DFT-PBE predicts that a zinc-on-nickel substitution (10-fold site) in Ni3PtGe2Si2 (Amm2) (substitution level 1/12) has an a-axis lattice constant of 3.455 Å, a lattice parameter b of 6.429 Å, a cell parameter along the c axis of 9.795 Å, a mean dopant-site bond length (CN = 10) of 2.695 Å and a per-atom volume change ΔV/V0 of 1.717 %. DFT-PBEsol gives an arsenic-on-silicon substitution (site 4 of 4) in IrNi3Si4 (Pm) (substitution level 1/16) an a-axis lattice constant of 5.211 Å, a lattice parameter b of 3.357 Å, a cell parameter along the c axis of 5.754 Å, a mean dopant-site bond length (CN = 8) of 2.490 Å and a per-atom volume change ΔV/V0 of 0.827 %.